First-principles data

1. Zn3Cd3S4Se2 (100) surface in C2, d_slab = 12.1 Å: PBEsol surface energy 0.39 J/m^2
2. thallium(I) triiodide (001) surface in Pnma, d_slab = 14.4 Å: r2SCAN electron affinity 4.50 eV
3. α-MoB2 in P6/mmm, Nb substituting for Mo, 12.5% Nb: r2SCAN mean density of states in a window of roughly ±0.4 eV centred on E_F 0.461 states/eV per atom
4. AlV3 (010) surface in Cmmm, d_slab = 8.5 Å: PBEsol surface energy 2.10 J/m^2
5. Mo3V3B4 in C2, vanadium-site Ti (6-fold site), substituted fraction x = 1/9: rMS-RPBEl (remark: doubtful: it includes the strain energy of another functional's geometry) substitution energy E_sub -0.29 eV
6. Bi3S4 in C2/m: N12 mean density of states in a window of roughly ±0.4 eV centred on E_F 0.280 states/eV per atom
7. AlNaSe2 (100) surface in I4/mcm, d_slab = 11.3 Å: PBEsol ionization potential 6.08 eV
8. Zn2Cu2Ca in I4/mmm, Zn-site Ga, substituted fraction x = 1/10: WC mean density of states in a window of roughly ±0.4 eV centred on E_F 0.441 states/eV per atom
9. Ni3PdCa2As4 in P-4m2, Pd-site Au, substituted fraction x = 1/4: HSE06 mean density of states in a window of roughly ±0.4 eV centred on E_F 0.372 states/eV per atom
10. NiNb3 in Pm-3n: HSE06 mean density of states in a window of roughly ±0.4 eV centred on E_F 0.831 states/eV per atom
11. ordered Zr0.5Ti0.5B2 (11-20) surface in P6/mmm, d_slab = 9.3 Å: LDA mean density of states in a window of roughly ±0.2 eV centred on E_F 0.483 states/eV per atom
12. BaSr4Zn in P4/mmm, (110) surface, 8.5 Å film: PET-OMAD-S (machine-learned potential) surface energy 0.31 J/m^2
13. AlCuCe in P-62m: N12 mean density of states in a window of roughly ±0.4 eV centred on E_F 2.893 states/eV per atom, spin polarisation of the electronic states near the Fermi level 49.04 %, largest on-site spin moment 0.692 Bohr magnetons
14. HgCd5S4Se2 in P3m1, neutral vacant S site (site 4 of 4), relative to the pure elements, supercell of 36 atoms: r2SCAN formation energy 3.11 eV
15. GaIn3As3Sb in Pmm2, neutral vacant In site (next to 3 As and 1 Sb), 32-site supercell: HSE06 calculated maximum bandgap in the neighbourhood of the Fermi energy 0.229 eV, calculated HOMO-LUMO gap 0.000 eV
16. Cd2Mg2TeS3 in Cm: HSE06 (remark: doubtful: it includes the strain energy of another functional's geometry) formation energy per atom -1.01 eV/atom
17. CrHf2N3 (001) surface in Immm, d_slab = 9.2 Å: N12 mean density of states in a window of roughly ±0.2 eV centred on E_F 0.470 states/eV per atom, spin polarisation of the electronic states near the Fermi level -13.84 %, largest on-site spin moment 2.378 Bohr magnetons
18. TaPt2S2Se4 in Cm, sheet, 2 layers: LDA (remark: doubtful) WF 5.09 eV
19. calcium pyroniobate in C2/m, Ca-site Bi, substituted fraction x = 1/6: PBEsol calculated maximum bandgap in the neighbourhood of the Fermi energy 2.887 eV, calculated HOMO-LUMO gap 0.000 eV; vs observed: undoped Ca2Nb2O7 (phase not stated): band gap 4.3 eV (powder)
20. ScRhPtIn in I-4m2: MACE-MPA-0 (machine-learned potential) formation energy per atom -0.88 eV/atom
21. Pd5Se (010) surface in C2/m, d_slab = 4.3 Å: LDA mean density of states in a window of roughly ±0.2 eV centred on E_F 0.964 states/eV per atom
22. CsCl-type RhIn in Pm-3m, Pb substituting for In, 1 in 16: PBEsol+DMFT largest paramagnetic-state d-shell local moment at long times 0.105 Bohr magnetons, instantaneous d-shell moment (maximum over sites) 1.140 Bohr magnetons
23. MoNb2TaS8 in Pmm2, neutral Mo on the Nb site (site 2 of 2), relative to the pure elements, supercell of 24 atoms: SevenNet-l3i5 (machine-learned potential) (remark: doubtful: it includes the strain energy of another functional's geometry) formation energy 0.32 eV
24. Al3Co6NbTi2 in Pmm2, Ti-site Mg (next to 4 Al and 8 Co), substituted fraction x = 1/8: PBEsol substitution energy E_sub 0.85 eV